| Formula | Space group | System | Method | Result |
|---|---|---|---|---|
| Rb2AcBiS4 | P2/m | at 6 GPa | DFT (r2SCAN) | first-shell Rb bond distance (max.) 3.244 Å; (V − V0)/V0 -11.03 % |
| ordered K1.5Rb0.5GeAs2 | Cm | under uniaxial strain of -1% in the [100] direction | DFT (r2SCAN) | first-shell Rb bond distance (max.) 3.659 Å; average lateral strain 0.242 % |
| ordered Cs0.5KRb0.5AuP | Pm | under biaxial strain of +2% in the (001) plane | hybrid DFT (HSE06) | first-shell Rb bond distance (max.) 4.102 Å; out-of-plane strain ε⊥ for the (001) orientation -2.230 % |
| ordered Cs0.5Rb0.5AlS2 | C2 | under uniaxial strain of -2% in the [010] direction | DFT (r2SCAN) | first-shell Rb bond distance (max.) 3.716 Å; average lateral strain 0.535 % |